Computed values

monoclinic Al₂ScInO₆ (P2₁/c) by PBE0 → calculated band gap 4.20 eV